First-principles data

Within PBEsol on r²SCAN+rVV10 geometries, the perovskite modification of SrTiO<sub>3</sub> ((111) film clamped to the lattice of SrMoO3, space group Cc, pseudocubic axes a ≤ b ≤ c) (remark: not checked against measurements; functionals give different space groups) is found to have a ⟨Z*<sub>aa</sub>⟩ of O of -3.07 e, a bb component of the Born effective charge tensor averaged over O sites of -3.11 e and an average Born effective charge of O along the c axis of -3.12 e.
Within LAK on r²SCAN geometries, a Zn atom (bonded to 3 O; to 4 O without the defect; 1.87 Å from the defect) at an O vacancy (charge 0; the missing O was bonded to 1 In, 1 Ga and 2 Zn; nearest metals Ga at 1.7 Å, Zn at 1.7 Å, Zn at 1.9 Å, In at 2.8 Å and Ga at 3.5 Å) in amorphous multicomponent oxide with In, Ga and Zn cations in a mole ratio of 1:3:6 (remark: such values missed their lab check; a learned potential made the glass) is found to have a zinc-67 quadrupolar coupling C_Q of 25.6 MHz.
the gas-phase reaction SiMe3(NHSiMe3) → SiMe3 + NHSiMe3 was studied in a collision-limit estimate on PBE0-D3(BJ) (remark: not checked against measurements), where its upper-bound log10 k(p→∞) at 200 °C, with k in s⁻¹ equals -30.7, its upper-bound log10 k(p→∞) at 300 °C, with k in s⁻¹ equals -21.8 and its upper-bound log10 k(p→∞) at 400 °C, with k in s⁻¹ equals -15.6.
Within HSE06 hybrid DFT, the (Al<sub>Zn</sub>–V<sub>Zn</sub>) defect complex in ZnO (charge +1, spin 1, about Cs symmetry, nucleus: O with 4 Zn at 1.95 to 1.98 Å, 3.03 Å from the atom with the most spin, mean of 2 alike) is found to have a ¹⁷O isotropic hyperfine coupling constant of -1.80 MHz, an anisotropic part b of the ¹⁷O hyperfine interaction (A∥ = a<sub>iso</sub> + 2b) of -2.73 MHz, a ¹⁷O quadrupole coupling constant of -0.57 MHz, a η<sub>Q</sub> of 0.25, a ∫(ρ↑ − ρ↓) dV over the atom's Voronoi cell of 0.029 electrons and an atomic s spin population ρ<sub>s</sub> (PAW sphere) of 0.001 electrons.